{"formula": "HoCd2", "sg": "P6/mmm, #191", "xc": "r2SCAN meta-GGA", "resistivity times mean free path along worst axis [×10⁻¹⁶ Ω m²]": 14.8}
{"formula": "VMoPd3", "sg": "C2/m, #12", "xc": "r2SCAN meta-GGA", "resistivity times mean free path along worst axis [×10⁻¹⁶ Ω m²]": 23.3}